DFT results

Compound & Case & Method & Remark & Quadrupole coupling C_Q of ¹⁷O [MHz] \\
\hline
amorphous InGaZnO4 of low density (5.53 g/cm³) & O atom (bonded to 1 In, 1 Ga and 1 Zn; 2.67 Å from the defect) at an O vacancy (charge 0; the missing O was bonded to 1 In, 1 Ga and 2 Zn; nearest metals Ga at 1.6 Å, Zn at 1.8 Å, In at 2.2 Å, Zn at 2.6 Å and Ga at 3.5 Å) & LAK on r2SCAN geometries & such values missed their lab check; a learned potential made the glass; the sign means little, as η is near 1 & -5.19 \\